Crystal  Space group  Theory  N(EF) [per eV per atom]
Nb2FeCo9  P4/mmm  r2SCAN meta-GGA  0.47